{"formula": "Mg4RuAu3", "sg": "P4/mmm", "xc": "BEEF-vdW", "calculated electronic band gap [eV]": 0.00}